{"formula": "KTi₆Sb₈", "sg": "P6/mmm", "xc": "r2SCAN", "ρ [g/cc]": 5.57, "energy relative to competing phases [meV atom⁻¹]": 41, "cohesive energy [eV/atom]": 3.79, "density of states at the Fermi level [per eV per atom]": 0.53}
{"formula": "Ti3Te2O12", "sg": "P312", "xc": "DD-r²SCANH with spin-orbit coupling", "smallest vertical gap relative to the band gap Eg, both from DD-r2SCANH [eV]": 0.02}
{"formula": "ε-indium(III) sulfide", "xc": "PBEsol", "net spin moment [μB/atom]": 0.0}
{"formula": "RbZrAsSe", "sg": "R3m", "xc": "r2SCAN", "net spin moment [μB/atom]": 0.0}
{"formula": "ScAl₃C₃(101̄0)", "sg": "P6₃/mmc", "xc": "r²SCAN+rVV10", "specific surface energy [J m-2]": 2.7}
{"formula": "InGaO₃", "sg": "C2/c", "xc": "r2SCAN", "calculated bandgap energy [eV]": 2.1, "experiment": "InGaO3 (β-Ga2O3 type, C2/m): band gap = 3.3 eV (approximate)"}
{"formula": "Al₂SnTe₄(100)", "sg": "I422", "xc": "r²SCAN+rVV10", "E_vac − E_VBM [eV]": 6.0}
{"formula": "KTaW6S14", "sg": "P-6", "xc": "r²SCAN+rVV10", "G [GPa]": 24, "elastic modulus [GPa]": 59}
{"formula": "BaSrCa3V3O13", "sg": "P-3", "xc": "r²SCAN+U", "net spin moment [μB/atom]": 0.0}
{"formula": "K₂Sr₃Ti₄O₁₁F₂", "sg": "I4/mmm", "xc": "r²SCAN+rVV10", "net spin moment [μB/atom]": 0.0}
{"formula": "TiRuTe", "sg": "F4̄3m", "xc": "r2SCAN", "volume [Å³/atom]": 19}
{"formula": "BeB₂O₄", "sg": "R3̄", "xc": "HSE06", "calculated bandgap energy [eV]": 9.7}
{"formula": "Ca₇La₁₆BeSn₈O₄₈", "sg": "P1", "xc": "HSE06", "formation energy from the elements [eV/atom]": -2.9}
{"formula": "X1-erbium monosilicate", "xc": "r²SCAN, of the electrons alone, at long wavelengths", "n": 1.867, "Δn": 0.027, "experiment": "Er2SiO5 (C2/c): refractive index = 1.807 (at 589 nm, least principal value)"}
{"formula": "CdBeS₂", "sg": "P2₁2₁2₁", "xc": "r²SCAN+rVV10", "net spin moment [μB/atom]": 0.0}
{"formula": "Rh₂InGa", "sg": "Fm3̄m", "xc": "r²SCAN+rVV10", "ρ [g/cc]": 10.89, "energy relative to competing phases [meV atom⁻¹]": 68, "cohesive energy [eV/atom]": 4.90, "density of states at the Fermi level [per eV per atom]": 0.49}
{"formula": "lithium gallium telluride (LiGaTe₂)", "sg": "Pna2₁", "xc": "r²SCAN+rVV10", "G [GPa]": 14, "elastic modulus [GPa]": 37}
{"formula": "Li₅Zn₂GaN₄", "sg": "I4̄", "xc": "r2SCAN", "ρ [g/cc]": 4.30, "energy relative to competing phases [meV atom⁻¹]": 16, "cohesive energy [eV/atom]": 3.25}
{"formula": "Se₇S₂", "sg": "C2", "xc": "r²SCAN+rVV10", "net spin moment [μB/atom]": 0.0}
{"formula": "ScCu₂As₂", "sg": "P3̄m1", "xc": "r²SCAN+rVV10", "net spin moment [μB/atom]": 0.0}
{"formula": "Nb3SeS3", "sg": "Cm", "case": "(101) surface", "xc": "r²SCAN+rVV10", "specific surface energy [J m-2]": 0.6}
{"formula": "W₂NiRu", "sg": "Pmmn", "case": "neutral nickel vacancy (V_Ni), nickel-rich environment", "xc": "r2SCAN", "defect formation energy [eV]": 2.8}
{"formula": "CsNaBiS₂", "sg": "Pc", "xc": "HSE06", "calculated bandgap energy [eV]": 2.3}
{"formula": "HfNb₉C₂P₇SBr(0001)", "sg": "R3m", "xc": "r²SCAN+D4", "specific surface energy [J m-2]": 0.2}
{"formula": "IrPt₃Si₂", "sg": "I4̄2d", "xc": "r2SCAN", "bulk elastic modulus [GPa]": 246}
{"formula": "CoNbO₄", "sg": "I4₁md", "case": "neutral oxygen vacancy (V_O), oxygen-rich environment", "xc": "r2SCAN", "defect formation energy [eV]": 3.1}
{"formula": "basic iron sulfate (Fe(SO₄)(OH))", "sg": "P1̄", "xc": "r²SCAN+U+rVV10", "largest atomic magnetic moment [μB]": 4.03, "saturation magnetisation μ_0M_s [T]": 0.00, "lowest energy among non-FM spin configurations, referenced to FM [meV per magnetic atom]": -70.9, "experiment": "Fe(SO4)(OH) (Pnma): ordered moment = 4.55 μB (for Fe, 4.2 K, neutron powder diffraction)"}
{"formula": "BaHf(BO₃)₂", "sg": "R3̄", "case": "fluorine incorporated on the oxygen sublattice (F_O)", "xc": "the study of a defect in HSE06 (on r²SCAN's structures)", "dopant donor level below the CBM (HSE06) [eV]": 1.65, "acceptor transition level of the defect above the valence band maximum (HSE06) [eV]": 4.95, "HSE06-calculated depth ΔE of the deepest defect level from the closer of Ec and Ev [eV]": 1.65}
{"formula": "RbKNa₂Bi₂Si₂O₇(CO₃)₂", "sg": "P1", "xc": "r²SCAN+rVV10, without spin-orbit coupling, averaged at 300 K, over all directions", "average effective mass of holes [mₑ]": 8.68}
{"formula": "spinel Li₂ZnMn₃O₈", "xc": "r2SCAN", "net spin moment [μB/atom]": 0.6, "experiment": "LiZn0.5Mn1.5O4 (alloy, spinel): saturation moment per atom = 0.606 μB (4.2 K)"}
{"formula": "Ag₅Ga₆O₁₂", "sg": "Pmmn", "xc": "r2SCAN", "volume [Å³/atom]": 12}
{"formula": "FeTi5Sn2O16", "sg": "Pmmm", "xc": "r²SCAN+U", "G [GPa]": 94, "elastic modulus [GPa]": 247}